With GGA-PBEsol, we obtain for the (100) surface of Mg5Sc4 [I4/mmm, #139] (film thickness 9.4 Å) a surface energy of 1.09 J/m².

Calculations on the (101) surface of NbRu5Al4 [P4/mmm] (8.9 Å film) with HSE (remark: doubtful: it includes the strain energy of another functional's geometry) yield a surface energy of 2.78 J/m².

With PET-OMat-S (machine-learned potential), we obtain for the (110) surface of MoRh4Zr5 [P4/mmm, #123] (film thickness 4.7 Å) a surface energy of 1.45 J/m².

With PET-OMat-S (machine-learned potential), we obtain for the (101) surface of Mo2Ti3Zn [P4/mmm, #123] (film thickness 9.0 Å) a surface energy of 2.10 J/m².

Calculations on the (100) surface of AlAs5In4 [I-4, #82] (film thickness 9.5 Å) with BEEF-vdW (remark: doubtful: it includes the strain energy of another functional's geometry) yield a surface energy of 0.67 J/m².

With r²SCAN, we obtain for the (110) surface of Ga2Ta3Zr [Fmm2, #42] (film thickness 8.9 Å) a surface energy of 2.33 J/m².

Calculations on the (10-10) surface of Hf5MoN6 [P-62m, #189] (film thickness 4.6 Å) with HSE (remark: doubtful: it includes the strain energy of another functional's geometry) yield a surface energy of 2.68 J/m².

Calculations on the (110) surface of CoNiPt2 [Pmm2, #25] (film thickness 8.6 Å) with r²SCAN yield a surface energy of 1.77 J/m².

With HSE, we obtain for the (101) surface of RhCoP [P4/nmm] (9.0 Å film) (remark: doubtful: it includes the strain energy of another functional's geometry) a surface energy of 1.08 J/m².

With r²SCAN, we obtain for the (10-11) surface of Ir4Ru [R-3m, #166] (film thickness 4.7 Å) a surface energy of 3.03 J/m².

With r²SCAN, we obtain for the (0001) surface of Mo3RbSe3 [P6_3/m, #176] (film thickness 4.5 Å) a surface energy of 0.89 J/m².

With r2SCAN+SOC, we obtain for the (100) surface of AuCuZr [I4mm, #107] (film thickness 5.1 Å) (remark: doubtful: it includes the strain energy of another functional's geometry) a surface energy of 1.92 J/m².

With HSE, we obtain for the (010) surface of GeS5Sc6 [C2/m, #12] (film thickness 16.5 Å) (remark: doubtful: it includes the strain energy of another functional's geometry) a surface energy of 1.02 J/m².

Calculations on the (001) surface of NiPtZn3 [C2/c, #15] (film thickness 6.4 Å) with HSE12s+SOC (remark: doubtful: it includes the strain energy of another functional's geometry) yield a surface energy of 1.28 J/m².

Calculations on the (101) surface of Ga4La9 [I4/m, #87] (film thickness 14.0 Å) with r²SCAN yield a surface energy of 0.89 J/m².

Calculations on the (001) surface of IrNiSi [P4/nmm, #129] (film thickness 11.9 Å) with GGA-PBEsol yield a surface energy of 2.45 J/m².